{"compound": "nickel arsenide Ni₅As₂", "space_group": "C2/c", "system": "neutral Ni monovacancy (V_Ni) (13-fold site), 28-atom host supercell", "method": "DFT-PBEsol", "N(E) within ~0.4 eV of EF [states/eV per atom]": 0.679}
{"compound": "scandium silicide Sc₄Si₃", "space_group": "I4̄3d", "system": "neutral Si monovacancy (V_Si), 28-atom host supercell", "method": "MS0", "N(E) within ~0.4 eV of EF [states/eV per atom]": 0.639}
{"compound": "Ca3Mg4", "space_group": "P63/m", "system": "neutral Ca vacancy, 28-atom cell", "method": "DFT (LDA)", "N(E) within ~0.4 eV of EF [states/eV per atom]": 0.750}
{"compound": "Bi2AsSe", "space_group": "R-3m", "system": "neutral Bi vacancy, 28-atom cell", "method": "LAK", "N(E) within ~0.4 eV of EF [states/eV per atom]": 0.437}
{"compound": "nickel zirconium germanide Ni₂ZrGe₂", "space_group": "I4/mmm", "system": "Zn-for-Ge substitution (Zn_Ge), sublattice concentration 1/10", "method": "DFT-PBEsol", "N(E) within ~0.4 eV of EF [states/eV per atom]": 0.698}
{"compound": "intermetallic Ru₂CoAl₃", "space_group": "P4/nmm", "method": "DFT-HSE06", "N(E) within ~0.4 eV of EF [states/eV per atom]": 0.359}
{"compound": "intermetallic La₂Cu₂Ga", "space_group": "P4/mbm", "method": "DFT (LDA)", "N(E) within ~0.4 eV of EF [states/eV per atom]": 0.759}
{"compound": "intermetallic Ca₄MgIn₃", "space_group": "R3̄m", "system": "Sn-for-In substitution (Sn_In) (14-fold site), sublattice concentration 1/12", "method": "rMS-RPBEl", "N(E) within ~0.4 eV of EF [states/eV per atom]": 0.458}
{"compound": "intermetallic CoPd₃", "space_group": "P4/mmm", "system": "Ag-for-Pd substitution (Ag_Pd) (next to 12 Pd), sublattice concentration 1/24", "method": "HSE12s", "N(E) within ~0.4 eV of EF [states/eV per atom]": 0.282, "DOS spin polarization near EF [%]": -25.90, "maximum atom-resolved spin moment [μ_B]": 2.595}
{"compound": "intermetallic Sc₄Ru₂GaSn", "space_group": "R3̄m", "method": "DFT-PBEsol", "N(E) within ~0.4 eV of EF [states/eV per atom]": 0.512}
{"compound": "Sr2Pd3AsP2", "space_group": "Immm", "system": "neutral Pd vacancy (site 2 of 4), 32-atom cell", "method": "SG4", "N(E) within ~0.4 eV of EF [states/eV per atom]": 0.360}
{"compound": "calcium copper selenide Ca₄CuSe₅", "space_group": "Immm", "method": "TASK", "N(E) within ~0.4 eV of EF [states/eV per atom]": 0.408}
{"compound": "titanium niobium germanide Ti₃Nb₃Ge₄", "space_group": "C2", "system": "Si-for-Ge substitution (Si_Ge) (site 1 of 3), sublattice concentration 1/12", "method": "HSEsol", "N(E) within ~0.4 eV of EF [states/eV per atom]": 0.285}
{"compound": "Ta2MnOs", "space_group": "P4/mmm", "method": "LAK", "N(E) within ~0.4 eV of EF [states/eV per atom]": 0.561, "maximum atom-resolved spin moment [μ_B]": 0.000}
{"compound": "Hf₂TaSSe₅", "system": "neutral Hf monovacancy (V_Hf) (next to 2 S and 4 Se) in a sheet, 27-atom host supercell", "method": "optB88-vdW", "remark": "doubtful", "N(E) within ~0.4 eV of EF [states/eV per atom]": 0.273}
{"compound": "molybdenum nitride MoN", "space_group": "P6₃/mmc", "system": "Na-for-Mo substitution (Na_Mo) (site 1 of 2), dopant: Na, 25%", "method": "rVV10", "N(E) within ~0.4 eV of EF [states/eV per atom]": 0.214}